crystal & space group & case & method & result \\
\hline
BiN$_9$ & P-1 & substitutional C on the N site (CN) (site 1 of 9), sublattice concentration 1/36 & r2SCAN+D3(BJ)-ATM & substitution energy E$_{sub}$ 2.17 eV \\
Zn$_3$Cu$_4$Mg & P4/mmm & neutral vacant Zn site (VZn) (site 3 of 3), 32-site supercell & BEEF-vdW & density of states within about 0.4 eV of the Fermi energy 0.265 states/eV per atom \\